{"formula": "CsTlTe₅", "sg": "Cmcm", "xc": "perturbation theory (r2SCAN)", "electronic permittivity, as AMSET was given it": 14.1}
{"formula": "wurtzite-derived Mg₂SbN₃", "xc": "perturbation theory (r2SCAN)", "electronic permittivity, as AMSET was given it": 5.0}
{"formula": "Li2SnSe3", "sg": "Cc", "xc": "perturbation theory (r2SCAN)", "electronic permittivity, as AMSET was given it": 5.2}
{"formula": "BiSc(BO₃)₂", "sg": "R3̄", "xc": "perturbation theory (r2SCAN)", "electronic permittivity, as AMSET was given it": 4.1}
{"formula": "hexagonal antiperovskite Ba₃SbN", "sg": "P6₃/mmc", "xc": "perturbation theory (r2SCAN)", "electronic permittivity, as AMSET was given it": 9.0}
{"formula": "Cu₂GaAlTe₄", "sg": "I4̄", "case": "temperature: 900, bands: hse06, carriers: electrons, doping: 19", "xc": "perturbation theory (r2SCAN)", "electronic permittivity, as AMSET was given it": 10.0}
{"formula": "Mg₅SeS₄", "sg": "I4/m", "case": "temperature: 600, bands: hse06, carriers: electrons, doping: 19", "xc": "perturbation theory (r2SCAN)", "electronic permittivity, as AMSET was given it": 5.1}
{"formula": "Cu₂InGaTeS₃", "sg": "P1", "xc": "perturbation theory (r2SCAN)", "electronic permittivity, as AMSET was given it": 9.1}